First-principles data

According to rev-vdW-DF2, In7PAs6 [R3m] (remark: doubtful: it includes the strain energy of another functional's geometry) has an enthalpy of formation of -0.2 eV/atom. At the rMS-RPBEl level, LaPtZn2 [R3m] (remark: doubtful: it includes the strain energy of another functional's geometry) shows an enthalpy of formation of -0.6 eV/atom. According to r2SCAN+SOC, Ti3V3Al2C4 [P-3m1] has an enthalpy of formation of -0.8 eV/atom. According to HSE06, Sn3Ge2Si [I-4m2] has an enthalpy of formation of 0.1 eV/atom. According to r2SCAN+rVV10, Hg3NI3 [Pm] has an enthalpy of formation of -0.1 eV/atom. According to SG4, Nb6Mo2WPt3 [Immm] has an enthalpy of formation of -0.2 eV/atom. According to r2SCAN+D3(BJ), NaCdBi [F-43m] has an enthalpy of formation of -0.3 eV/atom. According to HSE06, TaPSe [Immm] has an enthalpy of formation of -0.8 eV/atom.